Simulation summary

Q: What does r²SCAN+U give for CrGdO$_6$S [#163]?
A: The quadrupole coupling size (Cr) is 8.81 MHz, the highest NQR line (Cr) is 4.40 MHz, the field gradient Vzz (S) is 0.56 ×10²¹ V/m², the field gradient's asymmetry (S) is 0.08, the quadrupole coupling size (S) is 0.948 MHz and the highest NQR line (S) is 0.474 MHz.

Task: estimate the r²SCAN+rVV10 result for C$_{14}$H$_{21}$NO [#4].
Answer: quadrupole coupling size (N) 5.59 MHz and highest NQR line (N) 4.20 MHz